{"compound": "AuAg4Al", "space_group": "Cmmm, No. 65", "system": "(010) facet, 12.5 Å film", "method": "HSE03", "density of states within about 0.2 eV of the Fermi level [states/eV per atom]": 0.270}
{"compound": "Cs4ZnCdSb2H2", "space_group": "Pm, No. 6", "method": "DFT-PBEsol", "bulk modulus [GPa]": 14}
{"compound": "Ba2IrPtGe", "space_group": "P4/nmm, No. 129", "system": "V(Pt) (q = 0), 30-atom cell, from the pure elements", "method": "rev-vdW-DF2", "remark": "doubtful: it includes the strain energy of another functional's geometry", "defect formation energy [eV]": 0.81}
{"compound": "Y2ZnIn", "system": "(110) film, about 10 Å thick, with Sn for the outermost In", "method": "DFT-PBEsol", "mean distance to the nearest neighbour [Å]": 3.064, "height between the outermost atoms [Å]": 7.686, "distance from a replaced site to the nearest atom of the rest of the film [Å]": 3.168}
{"compound": "WAlO4", "space_group": "C2/m, No. 12", "system": "Pb(Al), 1 in 6", "method": "optB88-vdW", "remark": "doubtful: it includes the strain energy of another functional's geometry", "substitution energy [eV]": 7.46}
{"compound": "Ti3GaCN", "space_group": "P-3m1, No. 164", "method": "DFT-r2SCAN", "lattice constant a [Å]": 3.049, "lattice constant c [Å]": 18.09}
{"compound": "AcScTeO6", "space_group": "P312, No. 149", "method": "EV93", "computed band gap [eV]": 3.58}
{"compound": "Ba2InPbP", "system": "film, in (010) orientation,, about 10 Å thick (on the ordered crystal's own axes), with Ga for the outermost In", "method": "DFT-HSE06", "computed band gap [eV]": 0.21}
{"compound": "LiIrPb2O6", "space_group": "R3, No. 146", "system": "Ga(Pb) (site 2 of 2), 1 in 8", "method": "DFT-r2SCAN", "density of states within about 0.4 eV of the Fermi level [states/eV per atom]": 0.375}
{"compound": "BaCu2O2", "space_group": "I41/amd, No. 141", "system": "H(O), 1 in 12", "method": "LDA+U", "computed widest gap near the Fermi level [eV]": 1.663, "computed gap between filled and empty levels [eV]": 0.000}
{"compound": "FeCo4Al3", "space_group": "P4/mmm, No. 123", "system": "(110) facet, 4.0 Å film", "method": "DFT-HSE06", "net moment [μB per atom]": 1.25}
{"compound": "La3AuAl3Si2", "space_group": "P-62m", "system": "(10-10) surface, 12.5 Å film", "method": "DFT-PBEsol", "surface energy [J/m²]": 1.07}
{"compound": "Pb7S3Se3Te", "space_group": "P1, No. 1", "system": "Bi(Pb) (site 2 of 7), 1 in 14", "method": "DFT (LDA)", "substitution energy [eV]": 0.89}
{"compound": "Hf4Mn", "space_group": "I4/m, No. 87", "system": "(110) facet, 10.9 Å film", "method": "DFT-PBEsol", "surface energy [J/m²]": 1.72}
{"compound": "MgY2N", "space_group": "P63/mmc, No. 194", "system": "V(Mg) (q = 0), 32-atom cell", "method": "DFT-r2SCAN", "mean outward shift of the defect site's first shell of neighbours [Å]": -0.009, "largest shift of a host atom [Å]": 0.085}
{"compound": "La2Rh4ZnGe3", "space_group": "P-4m2, No. 115", "system": "Rh(Ge) (q = 0) (5-fold site), 30-atom cell, from the pure elements", "method": "BEEF-vdW", "remark": "doubtful: it includes the strain energy of another functional's geometry", "defect formation energy [eV]": 1.71}
{"compound": "MnNiZn6", "space_group": "P4/mmm, No. 123", "system": "Co(Ni), 1 in 4", "method": "PBEsol+DMFT", "largest lasting moment of a d shell in the paramagnet [μB]": 2.668, "largest instantaneous moment of a d shell [μB]": 2.968}
{"compound": "Co3Zn", "space_group": "P4/mmm, No. 123", "system": "(110) facet, 7.1 Å film", "method": "DFT-HSE06", "computed band gap [eV]": 0.00}
{"compound": "Sc4Au3Ge", "space_group": "R-3m, No. 166", "system": "V(Au) (q = 0) (next to 3 Au, 3 Ge and 8 Sc), 32-atom cell, from the pure elements", "method": "PET-OMat-S (machine-learned potential)", "defect formation energy [eV]": 1.65}
{"compound": "VMoF6", "space_group": "R-3, No. 148", "method": "DFT-HSE06", "lattice constant a [Å]": 5.315, "lattice constant c [Å]": 13.79, "density [g/cm³]": 3.853, "mean distance to the nearest neighbour [Å]": 1.954, "shortest distance between two atoms [Å]": 1.941}
{"compound": "Ba2SrReO6", "space_group": "R-3, No. 148", "method": "PBE0-1/3", "remark": "doubtful", "computed widest gap near the Fermi level [eV]": 2.888}
{"compound": "Sr2SnI6", "space_group": "R-3m, No. 166", "system": "In(Sn), 1 in 4", "method": "PET-OMat-S (machine-learned potential)", "remark": "doubtful: it includes the strain energy of another functional's geometry", "substitution energy [eV]": 0.47}
{"compound": "In4S3Se3", "space_group": "Pm, No. 6", "method": "rVV10", "remark": "doubtful", "hole mass (harmonic mean over directions) [m_e]": 0.739}
{"compound": "Y2CF2", "system": "film, in (11-20) orientation,, about 7 Å thick (on the ordered crystal's own axes), with Sc for the outermost Y", "method": "N12", "electron affinity [eV]": 2.00}